DFT results

Compound, Space group, Case, Functional, N(E) within ~0.2 eV of EF [states/eV per atom], Spin polarisation of the electronic states near the Fermi level [%], max. atomic spin moment ms [μ_B]
LaN2V, P3_121, "(10-10) surface, 6.4 Å thick film", HSE06, 0.252, 8.06, 1.100